First-principles data

PBEsol gives V_K⁰ (8-fold site) in potassium phosphide (K2P3) in Fddd, No. 70 (40-site supercell) (remark: doubtful: the moment doesn't fit the electron count, so bands are partly filled on this k-mesh) a total magnetization of the cell of 0.692 μ_B and a largest on-site spin moment of 0.042 μ_B.